Calculated properties

[LAK on r²SCAN geometries] low-density a-InGaZnO₄ model with ρ = 5.24 g·cm⁻³, In atom (neighbours O at 2.10, 2.11, 2.12, 2.18 and 2.37 Å; nearest metal Zn at 3.05 Å; 5.3 Å from the defect) at an O vacancy (charge +1; the missing O was bonded to 3 In and 1 Zn; nearest metals In at 1.6 Å, In at 2.0 Å, In at 2.8 Å, Zn at 2.8 Å and Zn at 3.3 Å) (remark: not checked against measurements; a learned potential made the glass; the isotropic part lacks core polarization; this form is never the stable one in HSE06): Fermi contact term for ¹¹⁵In = 43.6 MHz, A_min(¹¹⁵In) (hyperfine principal value of smallest magnitude) = 39.9 MHz, principal value of A(¹¹⁵In) with the second-largest magnitude = 40.3 MHz, principal value of A(¹¹⁵In) with the largest magnitude = 50.5 MHz
[HSE06 on r²SCAN geometries] amorphous In-Ga mixed oxide with a molar In-to-Ga ratio of 1:2, In atom (neighbours O at 2.07, 2.08, 2.12, 2.14 and 2.39 Å; nearest metal Ga at 3.14 Å; 5.3 Å from the defect) at an O vacancy (charge +1; the missing O was bonded to 1 In and 2 Ga; nearest metals Ga at 1.7 Å, In at 1.9 Å, Ga at 2.3 Å, In at 2.7 Å and Ga at 3.5 Å) (remark: not checked against measurements; a learned potential made the glass; this method's Ga and In couplings were 30 to 70% too small in two measured radicals; the isotropic part lacks core polarization; this form is never the stable one in HSE06): Fermi contact term for ¹¹⁵In = 65.4 MHz, A_min(¹¹⁵In) (hyperfine principal value of smallest magnitude) = 64.0 MHz, principal value of A(¹¹⁵In) with the second-largest magnitude = 64.3 MHz, principal value of A(¹¹⁵In) with the largest magnitude = 67.9 MHz
[LAK on r²SCAN geometries] a-InGaZnO (In:Ga:Zn = 3:2:1), In atom (neighbours O at 2.02, 2.06, 2.15 and 2.17 Å; H at 2.40 Å; nearest metal In at 3.20 Å; 2.4 Å from the defect) at an O vacancy holding one H (charge 0; as H on metal; the missing O was bonded to 2 In, 1 Ga and 1 Zn; nearest metals Ga at 1.9 Å, In at 2.4 Å, Zn at 2.5 Å, In at 2.6 Å and In at 3.6 Å) (remark: not checked against measurements; a learned potential made the glass; it may ionize in a larger cell; the isotropic part lacks core polarization; this form is never the stable one in HSE06): Fermi contact term for ¹¹⁵In = 39.9 MHz, A_min(¹¹⁵In) (hyperfine principal value of smallest magnitude) = 32.8 MHz, principal value of A(¹¹⁵In) with the second-largest magnitude = 33.9 MHz, principal value of A(¹¹⁵In) with the largest magnitude = 53.0 MHz
[r²SCAN] amorphous In-Ga-Zn oxide (In:Ga:Zn = 2:3:1), In atom (neighbours O at 2.06, 2.17, 2.25 and 2.25 Å; nearest metal Zn at 2.94 Å; 3.85 Å from the defect) with the most spin in its sphere at an O vacancy holding one H (charge 0; as H on metal; the missing O was bonded to 1 In and 2 Ga; nearest metals In at 2.0 Å, Zn at 2.2 Å, In at 3.1 Å, Ga at 3.2 Å and Ga at 3.2 Å) (remark: not checked against measurements; a learned potential made the glass; this method's Ga and In couplings were 30 to 70% too small in two measured radicals; the isotropic part lacks core polarization; this form is never the stable one in HSE06): Fermi contact term for ¹¹⁵In = 4311 MHz, A_min(¹¹⁵In) (hyperfine principal value of smallest magnitude) = 4224 MHz, principal value of A(¹¹⁵In) with the second-largest magnitude = 4226 MHz, principal value of A(¹¹⁵In) with the largest magnitude = 4484 MHz
[LAK on r²SCAN geometries] amorphous In-Ga mixed oxide with a molar In-to-Ga ratio of 2:1, In atom (neighbours O at 2.08, 2.12, 2.13, 2.27, 2.34 and 2.38 Å; H at 2.12 Å; nearest metal Ga at 3.07 Å; 2.12 Å from the defect) at interstitial H (charge 0; as H on metal; nearest metals In at 2.1 Å, Ga at 2.7 Å, In at 2.8 Å, In at 3.2 Å and Ga at 3.2 Å) (remark: a learned potential made the glass; the structure isn't a minimum in HSE06; the isotropic part lacks core polarization; this form is never the stable one in HSE06): Fermi contact term for ¹¹⁵In = -175 MHz, A_min(¹¹⁵In) (hyperfine principal value of smallest magnitude) = -153 MHz, principal value of A(¹¹⁵In) with the second-largest magnitude = -183 MHz, principal value of A(¹¹⁵In) with the largest magnitude = -188 MHz
[HSE06 on r²SCAN geometries] a-InGaZnO (In:Ga:Zn = 1:2:1), In atom (neighbours O at 2.06, 2.10, 2.12, 2.16, 2.40 and 2.64 Å; nearest metal Ga at 3.18 Å; 4.85 Å from the defect) at an O vacancy (charge +1; the missing O was bonded to 1 In, 1 Ga and 1 Zn; nearest metals Ga at 1.9 Å, Zn at 2.0 Å, In at 2.9 Å, Ga at 3.1 Å and Ga at 3.2 Å) (remark: not checked against measurements; a learned potential made the glass; this method's Ga and In couplings were 30 to 70% too small in two measured radicals; the isotropic part lacks core polarization; this form is never the stable one in HSE06): Fermi contact term for ¹¹⁵In = 67.1 MHz, A_min(¹¹⁵In) (hyperfine principal value of smallest magnitude) = 64.9 MHz, principal value of A(¹¹⁵In) with the second-largest magnitude = 65.4 MHz, principal value of A(¹¹⁵In) with the largest magnitude = 71.1 MHz
[HSE06 on r²SCAN geometries] amorphous In-Zn oxide (In:Zn = 2:1), In atom (neighbours O at 2.05, 2.13, 2.14 and 2.17 Å; H at 1.85 and 2.41 Å; nearest metal Zn at 3.17 Å; 1.85 Å from the defect) at an O vacancy holding two H (charge +1; as two H on metals; the missing O was bonded to 3 In and 1 Zn; nearest metals In at 2.2 Å, In at 2.2 Å, In at 2.5 Å, Zn at 2.6 Å and In at 3.3 Å) (remark: a learned potential made the glass; the structure isn't a minimum in HSE06; this method's Ga and In couplings were 30 to 70% too small in two measured radicals; the isotropic part lacks core polarization; this form is never the stable one in HSE06): Fermi contact term for ¹¹⁵In = -114 MHz, A_min(¹¹⁵In) (hyperfine principal value of smallest magnitude) = -109 MHz, principal value of A(¹¹⁵In) with the second-largest magnitude = -115 MHz, principal value of A(¹¹⁵In) with the largest magnitude = -118 MHz
[HSE06 on r²SCAN geometries] amorphous In-Ga-Zn oxide (In:Ga:Zn = 1:4:1), In atom (neighbours O at 2.07, 2.08, 2.09, 2.10 and 2.29 Å; nearest metal Ga at 3.05 Å; 6.28 Å from the defect) at an O vacancy holding one H (charge 0; as H on metal; the missing O was bonded to 1 In, 1 Ga and 2 Zn; nearest metals Zn at 1.7 Å, Zn at 1.9 Å, Ga at 2.2 Å, In at 2.4 Å and Ga at 3.5 Å) (remark: not checked against measurements; a learned potential made the glass; this method's Ga and In couplings were 30 to 70% too small in two measured radicals; the isotropic part lacks core polarization; this form is never the stable one in HSE06): Fermi contact term for ¹¹⁵In = 90.0 MHz, A_min(¹¹⁵In) (hyperfine principal value of smallest magnitude) = 87.0 MHz, principal value of A(¹¹⁵In) with the second-largest magnitude = 87.0 MHz, principal value of A(¹¹⁵In) with the largest magnitude = 96.0 MHz
[r²SCAN] a-InGaZnO (In:Ga:Zn = 4:1:1), In atom (neighbours O at 2.09, 2.09, 2.11, 2.14 and 2.17 Å; nearest metal In at 3.14 Å; 2.36 Å from the defect) at an O vacancy (charge +1; the missing O was bonded to 3 In and 2 Zn; nearest metals In at 2.4 Å, Zn at 2.4 Å, In at 2.5 Å, Zn at 2.5 Å and In at 2.6 Å) (remark: not checked against measurements; a learned potential made the glass; it may ionize in a larger cell; this method's Ga and In couplings were 30 to 70% too small in two measured radicals; the isotropic part lacks core polarization; this form is never the stable one in HSE06): Fermi contact term for ¹¹⁵In = 89.4 MHz, A_min(¹¹⁵In) (hyperfine principal value of smallest magnitude) = 86.1 MHz, principal value of A(¹¹⁵In) with the second-largest magnitude = 86.4 MHz, principal value of A(¹¹⁵In) with the largest magnitude = 95.8 MHz
[LAK on r²SCAN geometries] a-InGaZnO (In:Ga:Zn = 1:3:2), In atom (neighbours O at 2.04, 2.08, 2.08 and 2.14 Å; H at 2.17 Å; nearest metal Ga at 3.10 Å; 2.17 Å from the defect) at interstitial H (charge 0; as H on metal; nearest metals Zn at 1.6 Å, In at 2.2 Å, Ga at 2.5 Å, Ga at 3.1 Å and Ga at 3.2 Å) (remark: a learned potential made the glass; the structure isn't a minimum in HSE06; the isotropic part lacks core polarization; this form is never the stable one in HSE06): Fermi contact term for ¹¹⁵In = -50.8 MHz, A_min(¹¹⁵In) (hyperfine principal value of smallest magnitude) = -49.2 MHz, principal value of A(¹¹⁵In) with the second-largest magnitude = -51.2 MHz, principal value of A(¹¹⁵In) with the largest magnitude = -52.0 MHz
[HSE06 on r²SCAN geometries] amorphous In-Ga mixed oxide with a molar In-to-Ga ratio of 3:1, In atom (neighbours O at 2.02, 2.03, 2.04 and 2.06 Å; nearest metal Ga at 3.42 Å; 2.32 Å from the defect) at an O vacancy (charge +1; the missing O was bonded to 2 In and 1 Ga; nearest metals Ga at 2.0 Å, In at 2.3 Å, In at 2.4 Å, Ga at 2.9 Å and In at 3.5 Å) (remark: not checked against measurements; a learned potential made the glass; it may ionize in a larger cell; this method's Ga and In couplings were 30 to 70% too small in two measured radicals; the isotropic part lacks core polarization; this form is never the stable one in HSE06): Fermi contact term for ¹¹⁵In = 215 MHz, A_min(¹¹⁵In) (hyperfine principal value of smallest magnitude) = 207 MHz, principal value of A(¹¹⁵In) with the second-largest magnitude = 208 MHz, principal value of A(¹¹⁵In) with the largest magnitude = 231 MHz
[r²SCAN] a-InGaZnO (In:Ga:Zn = 4:2:3), In atom (neighbours O at 2.10, 2.20, 2.21, 2.27, 2.31 and 2.54 Å; nearest metal Ga at 3.05 Å; 4.62 Å from the defect) at an O vacancy (charge +1; the missing O was bonded to 2 In and 2 Zn; nearest metals In at 2.0 Å, Zn at 2.2 Å, Zn at 2.6 Å, In at 3.2 Å and In at 3.5 Å) (remark: not checked against measurements; a learned potential made the glass; it may ionize in a larger cell; this method's Ga and In couplings were 30 to 70% too small in two measured radicals; the isotropic part lacks core polarization; this form is never the stable one in HSE06): Fermi contact term for ¹¹⁵In = 317 MHz, A_min(¹¹⁵In) (hyperfine principal value of smallest magnitude) = 316 MHz, principal value of A(¹¹⁵In) with the second-largest magnitude = 317 MHz, principal value of A(¹¹⁵In) with the largest magnitude = 319 MHz
[LAK on r²SCAN geometries] amorphous In-Zn mixed oxide with a molar In-to-Zn ratio of 1:2, In atom (neighbours O at 2.08, 2.12, 2.16, 2.17 and 2.22 Å; nearest metal In at 3.13 Å; 6.92 Å from the defect) at an O vacancy (charge +1; the missing O was bonded to 2 In and 2 Zn; nearest metals Zn at 2.1 Å, Zn at 2.2 Å, In at 2.3 Å, In at 2.6 Å and Zn at 3.3 Å) (remark: not checked against measurements; a learned potential made the glass; it may ionize in a larger cell; the isotropic part lacks core polarization; this form is never the stable one in HSE06): Fermi contact term for ¹¹⁵In = 155 MHz, A_min(¹¹⁵In) (hyperfine principal value of smallest magnitude) = 149 MHz, principal value of A(¹¹⁵In) with the second-largest magnitude = 150 MHz, principal value of A(¹¹⁵In) with the largest magnitude = 164 MHz
[LAK on r²SCAN geometries] a-InGaZnO (In:Ga:Zn = 2:1:2), In atom (neighbours O at 2.08, 2.12, 2.16, 2.16 and 2.22 Å; nearest metal Zn at 3.03 Å; 3.17 Å from the defect) at interstitial H (charge 0; as H on metal; nearest metals Zn at 1.7 Å, In at 2.0 Å, Zn at 3.1 Å, In at 3.2 Å and Ga at 3.3 Å) (remark: a learned potential made the glass; the structure isn't a minimum in HSE06; the isotropic part lacks core polarization; this form is never the stable one in HSE06): Fermi contact term for ¹¹⁵In = -66.3 MHz, A_min(¹¹⁵In) (hyperfine principal value of smallest magnitude) = -64.1 MHz, principal value of A(¹¹⁵In) with the second-largest magnitude = -65.6 MHz, principal value of A(¹¹⁵In) with the largest magnitude = -69.2 MHz
[HSE06 on r²SCAN geometries] a-InGaZnO (In:Ga:Zn = 1:1:2), In atom (neighbours O at 2.04, 2.10, 2.10, 2.25 and 2.37 Å; nearest metal Ga at 2.97 Å; 2.33 Å from the defect) at an O vacancy (charge +1; the missing O was bonded to 1 In and 2 Ga; nearest metals Ga at 1.8 Å, Ga at 1.8 Å, In at 2.3 Å, Zn at 3.1 Å and Ga at 3.4 Å) (remark: not checked against measurements; a learned potential made the glass; this method's Ga and In couplings were 30 to 70% too small in two measured radicals; the isotropic part lacks core polarization; this form is never the stable one in HSE06): Fermi contact term for ¹¹⁵In = -8.8 MHz, A_min(¹¹⁵In) (hyperfine principal value of smallest magnitude) = 8.1 MHz, principal value of A(¹¹⁵In) with the second-largest magnitude = -16.3 MHz, principal value of A(¹¹⁵In) with the largest magnitude = -18.2 MHz
[r²SCAN] amorphous In-Zn mixed oxide with a molar In-to-Zn ratio of 5:1, In atom (neighbours O at 2.11, 2.19, 2.19, 2.25, 2.30 and 2.44 Å; nearest metal In at 3.38 Å; 4.67 Å from the defect) at an O vacancy (charge +1; the missing O was bonded to 3 In; nearest metals In at 2.0 Å, In at 2.0 Å, In at 2.3 Å, Zn at 3.4 Å and Zn at 3.5 Å) (remark: not checked against measurements; a learned potential made the glass; it may ionize in a larger cell; this method's Ga and In couplings were 30 to 70% too small in two measured radicals; the isotropic part lacks core polarization; this form is never the stable one in HSE06): Fermi contact term for ¹¹⁵In = 109 MHz, A_min(¹¹⁵In) (hyperfine principal value of smallest magnitude) = 108 MHz, principal value of A(¹¹⁵In) with the second-largest magnitude = 108 MHz, principal value of A(¹¹⁵In) with the largest magnitude = 111 MHz
[LAK on r²SCAN geometries] amorphous In-Ga-Zn oxide (In:Ga:Zn = 5:1:3), In atom (neighbours O at 2.14, 2.15, 2.15, 2.15, 2.18 and 2.46 Å; nearest metal In at 3.23 Å; 3.75 Å from the defect) at interstitial H (charge 0; as H on metal; nearest metals Zn at 1.7 Å, In at 2.7 Å, In at 2.9 Å, Zn at 2.9 Å and In at 3.5 Å) (remark: a learned potential made the glass; the structure isn't a minimum in HSE06; the isotropic part lacks core polarization; this form is never the stable one in HSE06): Fermi contact term for ¹¹⁵In = -26.7 MHz, A_min(¹¹⁵In) (hyperfine principal value of smallest magnitude) = -26.2 MHz, principal value of A(¹¹⁵In) with the second-largest magnitude = -26.7 MHz, principal value of A(¹¹⁵In) with the largest magnitude = -27.2 MHz
[HSE06 on r²SCAN geometries] a-InGaZnO (In:Ga:Zn = 5:1:6), In atom (neighbours O at 2.05, 2.05 and 2.14 Å; nearest metal Zn at 3.34 Å; 1.96 Å from the defect) with the most spin in its sphere at an O vacancy holding one H (charge 0; as H on metal; the missing O was bonded to 2 In and 2 Zn; nearest metals In at 2.0 Å, Zn at 2.0 Å, In at 2.2 Å, Zn at 2.7 Å and Ga at 3.6 Å) (remark: not checked against measurements; a learned potential made the glass; this method's Ga and In couplings were 30 to 70% too small in two measured radicals; the isotropic part lacks core polarization; this form is never the stable one in HSE06): Fermi contact term for ¹¹⁵In = 4842 MHz, A_min(¹¹⁵In) (hyperfine principal value of smallest magnitude) = 4720 MHz, principal value of A(¹¹⁵In) with the second-largest magnitude = 4723 MHz, principal value of A(¹¹⁵In) with the largest magnitude = 5084 MHz
[HSE06 on r²SCAN geometries] a-InGaZnO (In:Ga:Zn = 10:1:1), In atom (neighbours O at 2.10, 2.10, 2.10 and 2.10 Å; nearest metal Ga at 3.26 Å; 3.96 Å from the defect) at an O vacancy holding one H (charge 0; as H on metal; the missing O was bonded to 3 In; nearest metals In at 2.1 Å, In at 2.1 Å, In at 3.1 Å, In at 3.7 Å and Ga at 3.7 Å) (remark: not checked against measurements; a learned potential made the glass; it may ionize in a larger cell; this method's Ga and In couplings were 30 to 70% too small in two measured radicals; the isotropic part lacks core polarization; this form is never the stable one in HSE06): Fermi contact term for ¹¹⁵In = 181 MHz, A_min(¹¹⁵In) (hyperfine principal value of smallest magnitude) = 180 MHz, principal value of A(¹¹⁵In) with the second-largest magnitude = 180 MHz, principal value of A(¹¹⁵In) with the largest magnitude = 184 MHz
[LAK on r²SCAN geometries] amorphous In-Ga-Zn oxide (In:Ga:Zn = 2:1:1), In atom (neighbours O at 2.12, 2.13, 2.21, 2.25, 2.25 and 2.35 Å; nearest metal Zn at 2.87 Å; 4.93 Å from the defect) at an O vacancy (charge +1; the missing O was bonded to 1 In, 1 Ga and 1 Zn; nearest metals Ga at 1.8 Å, In at 2.3 Å, Zn at 2.6 Å, Ga at 3.4 Å and Zn at 3.5 Å) (remark: not checked against measurements; a learned potential made the glass; it may ionize in a larger cell; the isotropic part lacks core polarization; this form is never the stable one in HSE06): Fermi contact term for ¹¹⁵In = 101 MHz, A_min(¹¹⁵In) (hyperfine principal value of smallest magnitude) = 98.0 MHz, principal value of A(¹¹⁵In) with the second-largest magnitude = 99.0 MHz, principal value of A(¹¹⁵In) with the largest magnitude = 107 MHz
[r²SCAN] amorphous In-Ga oxide (In:Ga = 1:5), In atom (neighbours O at 2.00, 2.04, 2.23, 2.28, 2.45 and 2.47 Å; nearest metal Ga at 3.30 Å; 5.88 Å from the defect) at an O vacancy holding one H (charge 0; as H on metal; the missing O was bonded to 3 Ga; nearest metals Ga at 1.8 Å, Ga at 1.9 Å, Ga at 2.2 Å, Ga at 3.3 Å and In at 3.9 Å) (remark: not checked against measurements; a learned potential made the glass; the structure isn't a minimum in HSE06; this method's Ga and In couplings were 30 to 70% too small in two measured radicals; the isotropic part lacks core polarization; this form is never the stable one in HSE06): Fermi contact term for ¹¹⁵In = 88.8 MHz, A_min(¹¹⁵In) (hyperfine principal value of smallest magnitude) = 87.5 MHz, principal value of A(¹¹⁵In) with the second-largest magnitude = 87.9 MHz, principal value of A(¹¹⁵In) with the largest magnitude = 90.9 MHz
[LAK on r²SCAN geometries] a-InGaZnO (In:Ga:Zn = 1:3:6), In atom (neighbours O at 2.13, 2.13, 2.15, 2.16, 2.23 and 2.27 Å; nearest metal Zn at 3.07 Å; 3.29 Å from the defect) at an O vacancy holding one H (charge 0; as H on metal; the missing O was bonded to 1 Ga and 3 Zn; nearest metals Ga at 1.8 Å, Zn at 2.0 Å, Zn at 2.0 Å, Zn at 2.6 Å and In at 3.3 Å) (remark: not checked against measurements; a learned potential made the glass; the isotropic part lacks core polarization; this form is never the stable one in HSE06): Fermi contact term for ¹¹⁵In = 42.2 MHz, A_min(¹¹⁵In) (hyperfine principal value of smallest magnitude) = 40.1 MHz, principal value of A(¹¹⁵In) with the second-largest magnitude = 40.2 MHz, principal value of A(¹¹⁵In) with the largest magnitude = 46.3 MHz
[r²SCAN] amorphous In-Zn oxide (In:Zn = 1:1), In atom (neighbours O at 2.11, 2.14, 2.18, 2.23 and 2.32 Å; nearest metal Zn at 3.03 Å; 4.65 Å from the defect) at an O vacancy (charge +1; the missing O was bonded to 2 In and 1 Zn; nearest metals In at 1.9 Å, In at 2.0 Å, Zn at 2.1 Å, Zn at 3.4 Å and Zn at 3.4 Å) (remark: not checked against measurements; a learned potential made the glass; it may ionize in a larger cell; this method's Ga and In couplings were 30 to 70% too small in two measured radicals; the isotropic part lacks core polarization; this form is never the stable one in HSE06): Fermi contact term for ¹¹⁵In = 166 MHz, A_min(¹¹⁵In) (hyperfine principal value of smallest magnitude) = 163 MHz, principal value of A(¹¹⁵In) with the second-largest magnitude = 163 MHz, principal value of A(¹¹⁵In) with the largest magnitude = 172 MHz
[r²SCAN] amorphous In-Ga mixed oxide with a molar In-to-Ga ratio of 1:1, In atom (neighbours O at 2.08, 2.10, 2.20, 2.21, 2.24 and 2.35 Å; nearest metal In at 3.15 Å; 4.95 Å from the defect) at an O vacancy (charge +1; the missing O was bonded to 3 Ga; nearest metals Ga at 1.9 Å, Ga at 2.2 Å, Ga at 2.2 Å, Ga at 3.3 Å and In at 3.3 Å) (remark: not checked against measurements; a learned potential made the glass; it may ionize in a larger cell; this method's Ga and In couplings were 30 to 70% too small in two measured radicals; the isotropic part lacks core polarization; this form is never the stable one in HSE06): Fermi contact term for ¹¹⁵In = 144 MHz, A_min(¹¹⁵In) (hyperfine principal value of smallest magnitude) = 140 MHz, principal value of A(¹¹⁵In) with the second-largest magnitude = 141 MHz, principal value of A(¹¹⁵In) with the largest magnitude = 150 MHz
[r²SCAN] a-InGaZnO (In:Ga:Zn = 3:1:1), In atom (neighbours O at 2.04, 2.07, 2.12 and 2.14 Å; nearest metal In at 3.26 Å; 2.08 Å from the defect) with the most spin in its sphere at an O vacancy (charge +1; the missing O was bonded to 3 In; nearest metals In at 2.1 Å, In at 2.1 Å, In at 2.1 Å, Ga at 3.5 Å and In at 3.8 Å) (remark: not checked against measurements; a learned potential made the glass; this method's Ga and In couplings were 30 to 70% too small in two measured radicals; the isotropic part lacks core polarization; this form is never the stable one in HSE06): Fermi contact term for ¹¹⁵In = 1172 MHz, A_min(¹¹⁵In) (hyperfine principal value of smallest magnitude) = 1126 MHz, principal value of A(¹¹⁵In) with the second-largest magnitude = 1134 MHz, principal value of A(¹¹⁵In) with the largest magnitude = 1255 MHz
[LAK on r²SCAN geometries] amorphous In-Ga-Zn oxide (In:Ga:Zn = 3:1:2), In atom (neighbours O at 2.08, 2.11, 2.13, 2.20 and 2.34 Å; H at 2.01 Å; nearest metal Zn at 3.12 Å; 2.01 Å from the defect) at an O vacancy holding two H (charge +1; as two H on metals; the missing O was bonded to 2 In, 1 Ga and 1 Zn; nearest metals In at 2.1 Å, In at 2.1 Å, Ga at 2.3 Å, Zn at 2.8 Å and Ga at 3.3 Å) (remark: a learned potential made the glass; the isotropic part lacks core polarization; this form is never the stable one in HSE06): Fermi contact term for ¹¹⁵In = -60.8 MHz, A_min(¹¹⁵In) (hyperfine principal value of smallest magnitude) = -58.6 MHz, principal value of A(¹¹⁵In) with the second-largest magnitude = -61.1 MHz, principal value of A(¹¹⁵In) with the largest magnitude = -62.7 MHz
[HSE06 on r²SCAN geometries] a-InGaZnO (In:Ga:Zn = 2:1:3), In atom (neighbours O at 2.07, 2.08, 2.15, 2.18 and 2.25 Å; nearest metal Zn at 2.97 Å; 4.83 Å from the defect) at an O vacancy (charge +1; the missing O was bonded to 1 In and 2 Zn; nearest metals Zn at 1.6 Å, In at 2.0 Å, Zn at 2.5 Å, Zn at 3.3 Å and Zn at 3.4 Å) (remark: not checked against measurements; a learned potential made the glass; the structure isn't a minimum in HSE06; it may ionize in a larger cell; this method's Ga and In couplings were 30 to 70% too small in two measured radicals; the isotropic part lacks core polarization; this form is never the stable one in HSE06): Fermi contact term for ¹¹⁵In = 79.2 MHz, A_min(¹¹⁵In) (hyperfine principal value of smallest magnitude) = 77.7 MHz, principal value of A(¹¹⁵In) with the second-largest magnitude = 77.8 MHz, principal value of A(¹¹⁵In) with the largest magnitude = 82.1 MHz
[LAK on r²SCAN geometries] amorphous In-Zn mixed oxide with a molar In-to-Zn ratio of 1:5, In atom (neighbours O at 2.08, 2.09, 2.13, 2.14 and 2.18 Å; nearest metal Zn at 2.85 Å; 5.18 Å from the defect) at an O vacancy holding one H (charge 0; as H on metal; the missing O was bonded to 2 In and 1 Zn; nearest metals In at 2.3 Å, Zn at 2.5 Å, Zn at 2.6 Å, In at 2.7 Å and In at 2.8 Å) (remark: not checked against measurements; a learned potential made the glass; the structure isn't a minimum in HSE06; the isotropic part lacks core polarization; this form is never the stable one in HSE06): Fermi contact term for ¹¹⁵In = 71.7 MHz, A_min(¹¹⁵In) (hyperfine principal value of smallest magnitude) = 67.2 MHz, principal value of A(¹¹⁵In) with the second-largest magnitude = 67.7 MHz, principal value of A(¹¹⁵In) with the largest magnitude = 80.2 MHz